| compound | symmetry | method | remark | net magnetization [Bohr magnetons per atom] |
|---|---|---|---|---|
| strontium dysprosium vanadium oxide SrDyV2O6 | P-1, triclinic | r2SCAN+U | 4f moments left out | 0.00 |
| copper cobalt indium telluride CuCo2InTe4 | I-42m, tetragonal | r2SCAN meta-GGA | - | 0.00 |
| zirconium trisulfide | P2_1/m, monoclinic | r2SCAN+rVV10 | - | 0.00 |
| lithium platinum oxide Li4Pt5O12 | P-1, triclinic | r2SCAN meta-GGA | - | 0.00 |
| titanium ruthenium arsenide TiRuAs | Pnma, orthorhombic | r2SCAN meta-GGA | - | 0.00 |
| iron cobalt phosphide Fe5CoP2 | P1, triclinic | r2SCAN meta-GGA | - | 1.60 |
| lutetium titanium silicide LuTiSi | P4/nmm, tetragonal | GGA-PBE | - | 0.00 |
| rubidium thallium aluminum fluoride Rb2TlAlF6 | Fm-3m, cubic | r2SCAN meta-GGA | - | 0.00 |
| manganese platinum indium nitride Mn6PtInN2 | Fm-3m, cubic | r2SCAN meta-GGA | - | 2.15 |
| Mo3CP | Cmcm, orthorhombic | r2SCAN meta-GGA | - | 0.00 |
| cesium sodium aluminum fluoride Cs2NaAlF6 | Fm-3m, cubic | r2SCAN meta-GGA | - | 0.00 |
| PaTaN3 | Cmcm | r2SCAN meta-GGA | - | 0.00 |
| V2Ga5Al | P4/mmm | r2SCAN meta-GGA | - | 0.00 |
| yttrium aluminum boride YAlB4 | Pbam, orthorhombic | r2SCAN meta-GGA | - | 0.00 |
| potassium silver antimonide K2AgSb | Cmcm, orthorhombic | HSEsol | - | 0.00 |
| rubidium iridium fluoride RbIrF4 | C2/c, monoclinic | r2SCAN meta-GGA | - | 0.00 |